Relaxed structures from a DFT study of W on Si's site at the 30° Shockley partial in Si (Fd-3m)

They can include metastable forms and reference structures, such as a clean host or a free molecule. Learned potentials proposed many of the starting structures, and made any amorphous part.

The defect in the dipole's cell (Si575W, charge +1, net moment 1 μB), relaxed in r2SCAN:
576
Lattice="20.5541 -18.8822 0.9265 19.5229 18.8822 -0.7957 0 0 15.3992" pbc="T T T"
Si 11.992 9.03 -0.321
Si 27.573 9.812 -0.259
Si 16.501 5.89 -0.152
Si 25.389 6.664 -0.16
Si 25.366 9.014 -0.178
Si 14.225 9.832 -0.219
Si 14.241 12.208 -0.217
Si 16.553 3.533 -0.081
Si 23.232 3.528 -0.053
Si 23.177 5.88 -0.115
Si 18.727 6.669 -0.12
Si 18.706 9.026 -0.142
Si 20.93 9.806 -0.133
Si 20.937 12.163 -0.112
Si 23.157 12.945 -0.133
Si 16.488 12.967 -0.136
Si 16.535 15.329 -0.078
Si 23.19 15.302 -0.073
Si 21.023 2.74 -0.037
Si 18.781 16.111 -0.038
Si 12.381 -0.411 0.143
Si 18.923 -0.396 0.087
Si 14.554 0.389 0.072
Si 21.131 0.387 0.071
Si 12.423 -2.779 0.268
Si 25.758 -2.752 0.271
Si 28.09 -6.665 0.41
Si 10.289 -6.036 0.438
Si 10.284 -3.727 0.437
Si 30.324 -5.848 0.511
Si 30.338 -3.461 0.462
Si 8.051 -6.735 0.556
Si 5.874 -2.778 0.668
Si 32.594 -2.695 0.804
Si 5.948 -0.396 0.841
Si 3.783 0.406 0.924
Si 39.488 -0.399 1.02
Si 37.275 0.403 1.04
Si 32.776 -0.341 1.192
Si 4.062 2.76 1.154
Si 6.331 3.526 1.24
Si 6.377 5.89 1.317
Si 33.11 3.626 1.43
Si 33.138 5.961 1.487
Si 8.626 6.644 1.518
Si 10.876 9.834 1.58
Si 9.182 -0.625 1.717
Si 10.951 2.693 1.681
Si 30.91 2.888 1.7
Si 13.138 5.879 1.68
Si 28.692 6.74 1.652
Si 15.354 9.04 1.721
Si 28.688 9.072 1.653
Si 13.176 3.516 1.764
Si 26.542 3.548 1.823
Si 19.845 5.882 1.816
Si 26.505 5.9 1.762
Si 15.367 6.675 1.754
Si 22.063 6.664 1.811
Si 22.039 9.017 1.791
Si 17.588 9.814 1.776
Si 24.256 9.796 1.757
Si 24.253 12.145 1.775
Si 17.6 12.175 1.792
Si 19.832 12.954 1.818
Si 17.683 2.747 1.869
Si 24.347 2.745 1.877
Si 19.901 3.528 1.878
Si 19.878 15.312 1.879
Si 22.106 16.103 1.873
Si 15.603 -0.397 2.046
Si 22.266 -0.402 1.999
Si 28.815 -0.385 1.987
Si 11.245 0.366 2.039
Si 17.81 0.394 2.011
Si 24.464 0.392 1.977
Si 17.946 -16.119 2.075
Si 20.178 -15.323 2.062
Si 20.238 -12.966 2.145
Si 20.18 -3.535 2.119
Si 15.729 -2.751 2.132
Si 22.397 -2.754 2.129
Si 22.469 -12.182 2.164
Si 15.827 -12.15 2.202
Si 15.826 -9.802 2.231
Si 22.486 -9.822 2.197
Si 18.042 -9.022 2.193
Si 24.719 -9.045 2.245
Si 18.018 -6.67 2.182
Si 24.708 -6.683 2.227
Si 13.574 -5.9 2.246
Si 20.235 -5.889 2.173
Si 13.529 -3.548 2.195
Si 26.903 -3.534 2.233
Si 26.939 -5.897 2.306
Si 9.168 -2.885 2.328
Si 29.126 -2.713 2.311
Si 30.874 0.616 2.262
Si 29.201 -9.856 2.403
Si 11.389 -9.055 2.358
Si 11.377 -6.718 2.376
Si 31.452 -6.667 2.464
Si 6.943 -5.963 2.502
Si 6.959 -3.623 2.545
Si 33.696 -5.9 2.641
Si 33.743 -3.536 2.702
Si 7.247 0.36 2.695
Si 36.008 -2.77 2.793
Si 2.7 -0.408 2.832
Si 0.505 0.399 2.864
Si 36.271 -0.413 2.99
Si 34.109 0.397 3.039
Si 7.475 2.701 3.149
Si 34.201 2.769 3.291
Si 32.031 6.728 3.43
Si 9.746 3.429 3.536
Si 9.753 5.82 3.477
Si 11.994 9.025 3.531
Si 29.788 3.726 3.582
Si 29.794 6.032 3.574
Si 11.989 6.644 3.579
Si 14.232 9.811 3.639
Si 27.58 9.818 3.604
Si 14.256 12.178 3.65
Si 14.322 2.738 3.732
Si 27.656 2.765 3.741
Si 16.495 5.892 3.701
Si 23.183 5.884 3.738
Si 18.724 6.669 3.733
Si 25.392 6.677 3.692
Si 18.705 9.027 3.708
Si 25.368 9.026 3.676
Si 20.931 9.808 3.718
Si 20.94 12.166 3.737
Si 23.165 12.946 3.717
Si 16.496 12.953 3.724
Si 21.027 2.743 3.815
Si 16.548 3.532 3.773
Si 23.234 3.531 3.797
Si 16.551 15.311 3.789
Si 23.207 15.305 3.774
Si 18.789 16.104 3.822
Si 18.958 -0.394 3.932
Si 25.524 -0.404 3.941
Si 21.162 0.39 3.92
Si 27.693 0.399 3.884
Si 21.269 -16.119 3.978
Si 16.883 -15.309 4.029
Si 23.514 -15.326 4.011
Si 19.059 -2.748 4.034
Si 12.229 -0.427 4.049
Si 14.444 0.388 3.953
Si 16.922 -12.954 4.105
Si 23.576 -12.967 4.091
Si 19.141 -12.17 4.079
Si 19.148 -9.814 4.113
Si 21.372 -9.034 4.118
Si 21.352 -6.677 4.107
Si 16.906 -5.888 4.108
Si 23.577 -5.901 4.136
Si 16.851 -3.536 4.057
Si 23.526 -3.545 4.075
Si 12.416 -2.772 4.126
Si 25.745 -2.751 4.118
Si 25.818 -12.192 4.159
Si 25.844 -9.825 4.183
Si 14.718 -9.023 4.166
Si 14.696 -6.674 4.158
Si 12.512 -9.825 4.251
Si 28.084 -9.046 4.3
Si 28.093 -6.667 4.254
Si 10.245 -5.91 4.298
Si 30.331 -5.847 4.349
Si 10.224 -3.55 4.302
Si 30.345 -3.458 4.29
Si 8.045 -6.72 4.417
Si 5.913 -2.802 4.514
Si 32.633 -2.741 4.625
Si 6.117 -0.437 4.632
Si 3.903 0.386 4.731
Si 30.939 0.607 4.721
Si 32.999 -0.408 4.939
Si 39.506 -0.41 4.919
Si 37.326 0.4 4.958
Si 4.077 2.75 4.994
Si 6.342 3.514 5.073
Si 33.141 3.62 5.241
Si 6.384 5.883 5.158
Si 33.149 5.956 5.321
Si 30.949 2.856 5.389
Si 8.63 6.64 5.363
Si 10.875 9.836 5.428
Si 10.922 2.679 5.546
Si 13.128 5.868 5.535
Si 28.699 6.724 5.533
Si 28.693 9.06 5.522
Si 13.16 3.501 5.619
Si 26.505 5.899 5.613
Si 15.361 6.666 5.611
Si 15.352 9.031 5.583
Si 22.038 9.017 5.643
Si 17.588 9.808 5.631
Si 24.256 9.792 5.614
Si 24.248 12.141 5.635
Si 29.002 -0.363 5.723
Si 17.689 2.749 5.718
Si 24.348 2.742 5.73
Si 19.907 3.529 5.73
Si 26.541 3.548 5.655
Si 19.848 5.884 5.668
Si 22.067 6.664 5.663
Si 17.606 12.167 5.651
Si 19.836 12.952 5.672
Si 19.887 15.31 5.735
Si 22.116 16.104 5.72
Si 17.833 0.396 5.837
Si 17.963 -16.115 5.932
Si 20.188 -15.317 5.921
Si 15.636 -0.398 5.854
Si 22.257 -0.403 5.876
Si 24.456 0.389 5.862
Si 20.241 -12.96 5.996
Si 22.47 -12.175 6.016
Si 15.834 -12.149 6.045
Si 22.489 -9.815 6.047
Si 18.044 -9.022 6.043
Si 18.017 -6.67 6.035
Si 20.234 -5.89 6.025
Si 13.536 -3.553 6.044
Si 20.178 -3.536 5.972
Si 15.734 -2.752 5.974
Si 22.394 -2.756 5.981
Si 11.088 0.347 5.989
Si 15.828 -9.801 6.079
Si 24.723 -9.037 6.096
Si 24.717 -6.674 6.074
Si 13.578 -5.905 6.088
Si 26.951 -5.886 6.15
Si 26.921 -3.518 6.07
Si 29.157 -2.698 6.141
Si 11.391 -9.062 6.18
Si 11.381 -6.726 6.176
Si 29.202 -9.859 6.251
Si 31.448 -6.664 6.312
Si 9.14 -2.875 6.308
Si 6.937 -5.969 6.369
Si 6.941 -3.629 6.431
Si 33.697 -5.914 6.495
Si 33.747 -3.553 6.553
Si 36.004 -2.772 6.647
Si 2.763 -0.408 6.65
Si 7.081 0.389 6.646
Si 0.568 0.397 6.707
Si 36.219 -0.409 6.867
Si 34.045 0.431 6.889
Si 9.136 -0.622 6.959
Si 7.444 2.72 7.018
Si 34.188 2.785 7.133
Si 9.745 5.827 7.332
Si 32.041 6.723 7.269
Si 9.73 3.439 7.392
Si 29.851 3.547 7.382
Si 29.848 5.904 7.408
Si 11.984 6.648 7.43
Si 11.991 9.029 7.382
Si 25.37 9.009 7.533
Si 14.228 9.821 7.497
Si 27.579 9.798 7.463
Si 14.248 12.193 7.517
Si 14.332 2.736 7.579
Si 27.67 2.762 7.566
Si 16.552 3.535 7.621
Si 16.5 5.892 7.552
Si 23.183 5.88 7.593
Si 18.726 6.67 7.583
Si 25.398 6.657 7.55
Si 18.705 9.027 7.563
Si 20.929 9.807 7.57
Si 20.935 12.164 7.593
Si 23.156 12.946 7.571
Si 16.493 12.956 7.576
Si 16.547 15.315 7.646
Si 23.188 15.303 7.632
Si 27.876 0.426 7.669
Si 21.031 2.74 7.671
Si 23.243 3.528 7.651
Si 18.79 16.107 7.674
Si 21.286 -16.118 7.828
Si 12.378 -0.412 7.843
Si 18.925 -0.396 7.794
Si 25.661 -0.403 7.759
Si 14.551 0.389 7.773
Si 21.135 0.387 7.782
Si 16.882 -15.31 7.879
Si 23.527 -15.327 7.855
Si 23.582 -12.967 7.935
Si 19.142 -12.17 7.93
Si 16.845 -3.534 7.909
Si 23.537 -3.538 7.92
Si 19.054 -2.749 7.886
Si 16.922 -12.954 7.953
Si 25.824 -12.197 8.004
Si 19.151 -9.813 7.963
Si 25.846 -9.828 8.03
Si 14.714 -9.028 8.015
Si 21.375 -9.031 7.969
Si 14.686 -6.679 8.01
Si 21.358 -6.674 7.955
Si 16.898 -5.888 7.959
Si 23.585 -5.896 7.984
Si 12.422 -2.779 7.968
Si 25.765 -2.755 7.96
Si 12.5 -9.814 8.097
Si 28.085 -9.047 8.148
Si 28.092 -6.665 8.102
Si 10.288 -6.036 8.14
Si 10.282 -3.727 8.138
Si 30.337 -3.452 8.138
Si 30.328 -5.845 8.201
Si 8.054 -6.744 8.272
Si 5.873 -2.777 8.372
Si 32.625 -2.762 8.472
Si 5.944 -0.395 8.546
Si 3.777 0.406 8.633
Si 33.016 -0.438 8.79
Si 39.53 -0.406 8.758
Si 37.334 0.398 8.805
Si 4.06 2.76 8.857
Si 6.329 3.526 8.94
Si 6.376 5.891 9.018
Si 33.152 3.606 9.111
Si 33.151 5.947 9.164
Si 8.625 6.645 9.218
Si 30.964 2.817 9.313
Si 10.874 9.84 9.279
Si 9.181 -0.624 9.416
Si 10.949 2.693 9.38
Si 13.136 5.88 9.381
Si 28.734 6.657 9.359
Si 15.353 9.037 9.434
Si 28.709 9.019 9.367
Si 13.174 3.516 9.464
Si 26.582 3.517 9.508
Si 19.845 5.881 9.518
Si 26.527 5.874 9.472
Si 15.365 6.673 9.46
Si 22.063 6.663 9.513
Si 22.038 9.016 9.493
Si 17.586 9.814 9.482
Si 24.256 9.794 9.46
Si 24.254 12.144 9.478
Si 17.6 12.174 9.506
Si 19.831 12.954 9.525
Si 31.073 0.492 9.603
Si 17.683 2.745 9.569
Si 24.371 2.737 9.581
Si 19.902 3.527 9.579
Si 19.878 15.311 9.592
Si 22.105 16.104 9.579
Si 15.599 -0.4 9.746
Si 22.294 -0.404 9.701
Si 28.913 -0.42 9.661
Si 11.242 0.366 9.738
Si 17.805 0.392 9.711
Si 24.512 0.388 9.665
Si 17.964 -16.116 9.782
Si 20.19 -15.321 9.768
Si 20.242 -12.963 9.845
Si 20.185 -3.534 9.819
Si 15.727 -2.754 9.831
Si 22.406 -2.756 9.827
Si 15.837 -12.154 9.896
Si 22.472 -12.18 9.864
Si 15.828 -9.805 9.927
Si 22.489 -9.82 9.896
Si 18.045 -9.023 9.891
Si 24.721 -9.044 9.945
Si 18.02 -6.67 9.881
Si 24.711 -6.682 9.924
Si 13.573 -5.906 9.945
Si 20.239 -5.888 9.873
Si 13.528 -3.553 9.894
Si 26.907 -3.54 9.92
Si 26.943 -5.902 10.003
Si 9.167 -2.884 10.029
Si 29.14 -2.748 10.016
Si 29.2 -9.854 10.104
Si 11.394 -9.067 10.052
Si 11.376 -6.727 10.074
Si 31.445 -6.659 10.166
Si 6.942 -5.962 10.206
Si 6.959 -3.621 10.247
Si 33.683 -5.877 10.36
Si 33.707 -3.501 10.443
Si 7.249 0.363 10.395
Si 35.987 -2.766 10.5
Si 2.704 -0.408 10.552
Si 0.511 0.398 10.6
Si 36.224 -0.409 10.719
Si 34.04 0.394 10.8
Si 7.475 2.703 10.849
Si 34.205 2.767 10.994
Si 32.072 6.716 11.122
Si 9.746 3.431 11.236
Si 9.752 5.823 11.177
Si 11.991 9.03 11.232
Si 29.844 3.61 11.253
Si 29.862 5.965 11.31
Si 11.987 6.649 11.278
Si 14.225 9.825 11.345
Si 27.586 9.802 11.296
Si 14.319 2.736 11.431
Si 16.494 5.887 11.401
Si 23.187 5.879 11.435
Si 18.721 6.667 11.432
Si 25.4 6.664 11.39
Si 18.704 9.025 11.41
Si 25.373 9.016 11.374
Si 20.929 9.808 11.418
Si 14.24 12.198 11.362
Si 20.941 12.165 11.439
Si 23.165 12.948 11.416
Si 16.484 12.965 11.43
Si 21.033 2.74 11.512
Si 27.675 2.74 11.469
Si 16.545 3.528 11.472
Si 23.244 3.526 11.494
Si 16.527 15.326 11.5
Si 23.21 15.306 11.475
Si 18.772 16.107 11.527
Si 18.96 -0.396 11.626
Si 25.555 -0.42 11.645
Si 27.77 0.335 11.619
Si 21.168 0.388 11.611
Si 21.271 -16.118 11.687
Si 16.886 -15.306 11.731
Si 23.514 -15.325 11.716
Si 19.06 -2.75 11.732
Si 12.226 -0.429 11.748
Si 14.44 0.386 11.652
Si 16.924 -12.951 11.806
Si 23.575 -12.966 11.793
Si 19.144 -12.167 11.78
Si 19.151 -9.81 11.813
Si 21.376 -9.03 11.818
Si 21.358 -6.672 11.806
Si 16.906 -5.891 11.807
Si 23.587 -5.897 11.837
Si 16.851 -3.539 11.755
Si 23.537 -3.538 11.775
Si 12.416 -2.775 11.824
Si 25.773 -2.767 11.824
W 30.18 1.125 11.786
Si 25.817 -12.193 11.86
Si 12.513 -9.83 11.948
Si 25.842 -9.826 11.884
Si 14.721 -9.029 11.864
Si 14.695 -6.679 11.857
Si 28.08 -9.047 12.002
Si 28.085 -6.669 11.958
Si 10.246 -5.915 11.995
Si 10.225 -3.554 12
Si 30.33 -3.473 12.004
Si 8.049 -6.731 12.111
Si 30.317 -5.854 12.055
Si 5.914 -2.796 12.213
Si 32.532 -2.578 12.305
Si 6.125 -0.434 12.333
Si 3.915 0.388 12.437
Si 32.44 -0.131 12.471
Si 39.46 -0.406 12.638
Si 37.26 0.402 12.69
Si 4.08 2.752 12.696
Si 6.344 3.516 12.774
Si 33.15 3.657 12.942
Si 6.385 5.884 12.859
Si 33.158 5.985 13.04
Si 8.631 6.643 13.064
Si 10.874 9.841 13.129
Si 10.923 2.679 13.245
Si 13.127 5.869 13.234
Si 28.709 6.696 13.236
Si 28.699 9.043 13.207
Si 31.026 2.792 13.3
Si 13.159 3.501 13.318
Si 26.509 5.884 13.31
Si 15.36 6.665 13.309
Si 15.352 9.031 13.278
Si 22.038 9.015 13.338
Si 17.586 9.81 13.328
Si 24.255 9.792 13.306
Si 24.25 12.142 13.329
Si 17.603 12.171 13.347
Si 17.687 2.746 13.413
Si 24.352 2.74 13.429
Si 19.904 3.528 13.424
Si 26.556 3.528 13.388
Si 19.847 5.882 13.362
Si 22.065 6.662 13.356
Si 19.835 12.953 13.369
Si 19.884 15.311 13.43
Si 22.114 16.104 13.416
Si 15.634 -0.4 13.55
Si 17.832 0.394 13.531
Si 17.946 -16.115 13.64
Si 20.176 -15.317 13.625
Si 22.26 -0.406 13.562
Si 29.1 -0.318 13.565
Si 24.463 0.39 13.562
Si 20.236 -12.96 13.699
Si 22.467 -12.173 13.717
Si 15.846 -12.14 13.749
Si 22.49 -9.812 13.748
Si 18.047 -9.019 13.743
Si 18.019 -6.667 13.735
Si 20.237 -5.889 13.725
Si 13.535 -3.555 13.742
Si 20.18 -3.535 13.67
Si 15.733 -2.754 13.672
Si 22.399 -2.757 13.68
Si 11.091 0.347 13.689
Si 15.831 -9.794 13.782
Si 24.725 -9.032 13.797
Si 24.723 -6.665 13.778
Si 13.578 -5.908 13.786
Si 26.943 -3.496 13.791
Si 11.393 -9.068 13.879
Si 11.381 -6.73 13.874
Si 26.959 -5.872 13.856
Si 29.189 -2.674 13.872
Si 29.201 -9.856 13.952
Si 31.439 -6.658 14.015
Si 9.143 -2.875 14.006
Si 6.937 -5.965 14.057
Si 6.942 -3.626 14.124
Si 33.665 -5.842 14.181
Si 33.678 -3.45 14.231
Si 35.952 -2.738 14.341
Si 2.761 -0.408 14.345
Si 7.09 0.391 14.346
Si 0.564 0.398 14.398
Si 35.997 -0.364 14.539
Si 33.725 0.453 14.539
Si 9.141 -0.622 14.659
Si 7.448 2.721 14.718
Si 34.133 2.776 14.863
Si 9.747 5.828 15.031
Si 32.036 6.737 14.986
Si 9.733 3.44 15.092
Si 29.833 5.949 15.14
Si 11.986 6.649 15.129
Si 29.831 3.604 15.16
Si 14.333 2.736 15.277
Si 27.663 2.756 15.31
Si 27.811 0.407 15.393
Si 21.283 -16.118 15.526
Si 25.611 -0.403 15.478
Si 16.845 -15.318 15.58
Si 23.525 -15.327 15.554
Si 23.58 -12.967 15.635
Si 19.133 -12.175 15.633
Si 16.844 -3.533 15.607
Si 23.532 -3.54 15.624
Si 19.054 -2.749 15.584
Si 16.91 -12.96 15.661
Si 25.823 -12.197 15.704
Si 19.147 -9.817 15.664
Si 25.845 -9.828 15.731
Si 14.714 -9.023 15.718
Si 21.371 -9.034 15.669
Si 14.686 -6.675 15.711
Si 21.355 -6.676 15.656
Si 16.898 -5.887 15.659
Si 23.582 -5.897 15.686
Si 12.499 -9.803 15.804
Si 28.083 -9.046 15.85
